1. baddeleyite-type HfO₂, Ru at an interstitial site, charge -1, spin 1/2, about C1 symmetry, nucleus: Ru with 4 O at 2.04 to 2.28 Å and 5 Hf at 2.59 to 2.76 Å, part of the defect and with the most spin: HSE06 (remark: this charge is never the stable one) ∫(ρ↑ − ρ↓) dV over the atom's Voronoi cell 0.847 electrons, atomic s spin population ρ_s (PAW sphere) 0.018 electrons, spin-up minus spin-down p occupation in the atom's PAW sphere 0.004 electrons, d contribution to the site's PAW-sphere spin magnetisation 0.732 electrons
2. Cl-covered Si(001)-2×1, reaction H2(g) + Cl* → H* + HCl(g) (exchange with a surface group; the two bonds swap partners) at a surface Ge atom next to Ge, 2.36 nm² cell: ωB97M-V//r²SCAN+rVV10 (remark: not checked against measurements) activation energy from the adsorbed state 1.86 eV, transition-state energy relative to the separated reactants 1.82 eV, E_b,rev referenced to the adsorbed products 1.55 eV
3. B2 ScRu: HSE06 (remark: not checked against measurements) ρλ at constant λ 7.26 ×10⁻¹⁶ Ω m²
4. H-decorated O vacancy near the interface of amorphous SiO₂ on amorphous InGaZnO₄, at a depth of 0.3 Å in amorphous SiO₂ from interface 1: HSE06 (remark: one site in one model; a nearby site is lower; a lower state of another sort isn't counted; the passivant doesn't stay bonded at the defect; its depth differs with its charge; not checked against measurements) energy released on binding a free H atom, with the Fermi level at the valence-band maximum of amorphous InGaZnO₄ 5.05 eV, dissociation energy for release of a free H atom, E_F at midgap of a-InGaZnO₄ 3.74 eV